DFT results

Within rev-vdW-DF2, the reaction ZrF4* + SiI3* → ZrF3* + SiFI3* on Si-terminated ZrSi2(021) (axes c < a < b) (remark: this method puts whole depositions too far uphill) is found to have a ΔE of reaction with adsorbates at infinite separation of 0.88 eV.
Within RPBE//r2SCAN+rVV10, the etch step (*N)2SiF2 + HF(g) + H2O(g) → (*N)SiF3 + *NH + H2O(g) (HF breaking the Si-N back bond, with H2O as the proton's relay; once the site has reacted with 1 HF) on a-Si3N4 surface at coverages of 4.3 nm⁻² for NH2 and 4.3 nm⁻² for NH (at the Si that starts bonded to F at 1.59, F at 1.60, N at 1.71 and N at 1.73 Å, whose 1.71 Å bond breaks, 1.16 nm² cell) (remark: not checked against measurements; one patch of a glass that a learned potential made; one site of one small amorphous model; the surface is metastable, as it has a lower form) is found to have a reaction energy E_rxn (separated reactants to separated products, best of the sites sampled) of -1.25 eV.
the reaction H2O* + O* → 2 OH* on Si-terminated TaSi2(10-12) precovered with 11.8 O per nm² (1.53 nm² cell) was studied in rev-vdW-DF2 (remark: not checked against measurements; the surface itself rearranges; the layer rearranges into a lower form than its reference; the layer has a lower arrangement that the search missed), where its ΔE of reaction with adsorbates at infinite separation equals -1.87 eV.
the reaction (Cp)* → cyclo[CCHCHCHCH]* + H* on Cu(111) was studied in optB88-vdW//rev-vdW-DF2 (remark: not checked against measurements), where its ΔE of reaction with adsorbates at infinite separation equals 1.20 eV.
the elementary step CH3CHO* → CH3CO* + H* on the Al/Cu-terminated η2-CuAl(001) surface, with cell axes ordered b < c < a was studied in r2SCAN+rVV10//rev-vdW-DF2 (remark: not checked against measurements), where its ΔE of reaction with adsorbates at infinite separation equals 0.46 eV.
The ligand transfer F* + HCOOH → HCOO* + HF, which hands HCOO to a top Al atom (originally bonded to 2 O and 2 F) on amorphous Al2O3 (7.2 F nm⁻²) (1.11 nm² cell) was studied in r2SCAN+rVV10 (remark: not checked against measurements; one patch of a glass that a learned potential made; the ligand ends on another atom; the surface is metastable, as it has a lower form), where its ΔEr from isolated reactants to desorbed products equals 0.04 eV.
the reaction NH3* + I* → NH2* + HI* on W(110) was studied in RPBE//rev-vdW-DF2 (remark: not checked against measurements), where its ΔE of reaction with adsorbates at infinite separation equals 1.62 eV.
The reaction O-H* + O-Si(OH)3* → (O)2Si(OH)2* + H2O (condensation; following O-H* + SiCl4 → O-SiCl3* + HCl and then O-SiCl3* + H2O → O-SiCl2(OH)* + HCl and then O-SiCl2(OH)* + H2O → O-SiCl(OH)2* + HCl and then O-SiCl(OH)2* + H2O → O-Si(OH)3* + HCl; the grafted Si is bonded to one O of the surface) on a-SiO2 surface with an areal OH density of 4.1 × 10¹⁴ cm⁻² (1.45 nm² cell) was studied in RPBE//r2SCAN+rVV10 (remark: not checked against measurements; one patch of a glass that a learned potential made), where its energy of the separated products relative to the initial state equals 0.47 eV, its reaction energy to separated products at the most favourable site found equals 0.32 eV, its ΔE_rxn to the adsorbed products, prior to product desorption equals 0.21 eV and its desorption energy E_des of the gaseous product equals 0.26 eV.
Within rev-vdW-DF2, the breakdown of surface-bound CH3 to adsorbed CH2 and one H adatom on iridium (211) precovered with 8.2 × 10¹⁴ CH3/cm² (1.09 nm² cell) (remark: not checked against measurements; the layer rearranges into a higher form than its reference, and a lower one may exist) is found to have a ΔE of reaction with adsorbates at infinite separation of -0.12 eV.
*H2O2 → *OOH + *H on Rh(111) predosed with chlorine to 6.0 atoms nm⁻² (1.01 nm² cell) was studied in r2SCAN+rVV10//rev-vdW-DF2 (remark: not checked against measurements; an adsorbed state may be short-lived; the slab's lower magnetic state isn't used), where its ΔE of reaction with adsorbates at infinite separation equals 0.39 eV.
Within r2SCAN+rVV10//rev-vdW-DF2, acetylacetonate ligand loss from Al(C2H5)2(acac)* on Al-terminated Ni2Al3(10-11), leaving Al(C2H5)2* and acac* on the surface (acac: acetylacetonate) (remark: this method puts whole depositions too far uphill) is found to have a ΔE of reaction with adsorbates at infinite separation of 0.38 eV.
Within RPBE//rev-vdW-DF2, the loss of one H atom from adsorbed CH3NH to the Al/Ru-terminated RuAl(110) surface, leaving CH2NH* and H* (remark: not checked against measurements) is found to have a ΔE of reaction with adsorbates at infinite separation of -0.16 eV.
Within optB88-vdW//rev-vdW-DF2, the reaction Ti(CH3CH(CH3)O)4* → Ti(CH3CH(CH3)O)3* + CH3CH(CH3)O* on Si/Ti-terminated C54-TiSi2(131) (axes a < b < c) (remark: this method puts whole depositions too far uphill) is found to have a ΔE of reaction with adsorbates at infinite separation of -1.36 eV.
Within RPBE//r2SCAN+rVV10, the reaction Cl* + H* → HCl(g) (recombinative desorption) at the two atoms of the upper terrace's last dimer (Ge-Cl and Ge-H) on otherwise hydrogen-terminated Si(001) 2x1 surface with rebonded SB-type steps (4.73 nm² cell) (remark: not checked against measurements) is found to have an overall reaction energy, products separated of 1.58 eV.
the elementary step *Al(N(CH3)2)2Cl → *Al(N(CH3)2)Cl + *N(CH3)2 over the Al-terminated NiAl (100) facet was studied in rev-vdW-DF2 (remark: this method puts whole depositions too far uphill), where its ΔE of reaction with adsorbates at infinite separation equals 0.05 eV.
the dissociation step *CHCHCHCCH → *CHCCH + *C2H2 on the (110) facet of CoSi2 terminated by both Co and Si was studied in rev-vdW-DF2 (remark: not checked against measurements), where its ΔE of reaction with adsorbates at infinite separation equals 0.77 eV.
the surface reaction NH2* + O* ⟶ NH* + OH* on the Si/Ti-terminated Ti5Si3(0001) slab was studied in optB88-vdW//rev-vdW-DF2 (remark: not checked against measurements; the program warned about an electronic state; an adsorbed atom has sunk below the surface), where its ΔE of reaction with adsorbates at infinite separation equals 0.74 eV.
the reaction NH3* + Br* → NH2* + HBr* on Sc/Si-terminated ScSi(010) (axes c < a < b) was studied in optB88-vdW//rev-vdW-DF2 (remark: not checked against measurements), where its ΔE of reaction with adsorbates at infinite separation equals 1.85 eV.
the elementary step SiH3Cl(ads) → SiH2Cl(ads) + H(ads) on NiSi(111) terminated by both Ni and Si, at a 1-dimethylamino-2-propoxide precoverage of 1.9 nm⁻² (1.54 nm² cell, dmap: 1-dimethylamino-2-propoxide) was studied in RPBE//rev-vdW-DF2 (remark: not checked against measurements; the layer rearranges into a lower form than its reference; the layer has a lower arrangement that the search missed), where its ΔE of reaction with adsorbates at infinite separation equals -1.10 eV.
The reaction Ta-N + HCl → Ta-Cl + H-N of one molecule with one Ta-N bond in Ta3N5 (amorphous) (at one 2.04 Å bond picked as typical, with the attacked Ta bonded to 5 N, and the leaving N to 4 Ta at angles of 97°, 98° and 140° to the bond) was studied in r2SCAN on r2SCAN+rVV10 geometries (remark: the same calculation in r2SCAN+rVV10 missed its lab check on reaction energies; a learned potential made the glass; other bonds change too; the search is unsure in glasses with a metal; the molecule splits at another bond first; the attacked bond doesn't fully break), where its reaction energy relative to the gas-phase molecule and the pristine glass (negative = exothermic) equals 1.74 eV.
Within RPBE//rev-vdW-DF2, the reaction Al(CH3)3* → Al(CH3)2* + CH3* on Al-terminated θ-CuAl2(001) precovered with 2.2 Me-amd per nm² (1.83 nm² cell, Me-amd: N,N'-dimethylacetamidinate) (remark: this method puts whole depositions too far uphill; the layer has a lower arrangement that the search missed) is found to have a ΔE of reaction with adsorbates at infinite separation of -0.34 eV.
Within optB88-vdW//rev-vdW-DF2, the splitting of surface-bound SiH2Cl2 into adsorbed SiH2Cl and one chlorine adatom on the silicon-terminated (10-12) face of NbSi2 precovered with 6.5 bromine atoms per square nanometer (1.53 nm² cell) (remark: not checked against measurements; the surface itself rearranges; an adsorbed state may be short-lived) is found to have a ΔE of reaction with adsorbates at infinite separation of 0.55 eV.
The etch step *SH + *SH → *S + H2S(g) (H2S forming from SH and a neighbouring SH; once the site has reacted with 2 HBr) on bare zinc-blende ZnS(110) (1.22 nm² cell) was studied in ωB97M-V//r2SCAN+rVV10 (remark: not checked against measurements; other bonds change too; the initial surface may have a lower form), where its ΔE to separated products, best site found equals 0.60 eV.
Within RPBE//r2SCAN+rVV10, the reaction AsH2* + H* → AsH* + H2(g) (elimination from an adsorbed fragment; the group's H leaves with the other site's H, and its As atom bonds to that site) at two bonded surface atoms (In-AsH2 and P-H) on otherwise clean InP(110) (1.47 nm² cell) (remark: not checked against measurements; the surface rearranged as it relaxed) is found to have an overall reaction energy, products separated of 0.78 eV, a surface reaction energy excluding product desorption of 0.80 eV and an E_des of the gaseous product of -0.02 eV.